DFT results

[r2SCAN, for the best-conducting or the mean polarisation] Pu2C3-type La₂C₃ (remark: above a zero of ε1 at 2.11 eV that is too damped to count): energy of the lowest plasmon for the best-conducting or the mean polarisation = 12.84 eV
[r²SCAN] Sc-Ti-Ta compound Sc₃TiTa (space group Pnma): energy of formation = 0.11 eV/atom
[r2SCAN+U] PbBiFeTiO6 (space group R3): volume = 12.7 Å³/atom
[HSE] VRbCs₂Te₃Se (space group Pmn2₁): theoretical band gap = 1.67 eV
[r2SCAN+rVV10] calcium yttrium telluride Ca₃YTe₄ (space group Cmmm): net moment = 0.00 μB/atom
[HSE] ThSb₂O₇ (space group Imma): energy of formation = -2.08 eV/atom
[r2SCAN+rVV10] ordered In₀.₇₅Ga₀.₂₅S (space group R3m): net moment = 0.00 μB/atom
[r²SCAN] KSr3Ta4O12 (space group P-6m2): mean absorption of a small sphere in water from 400 to 700 nm = 6.1 μm² per μm³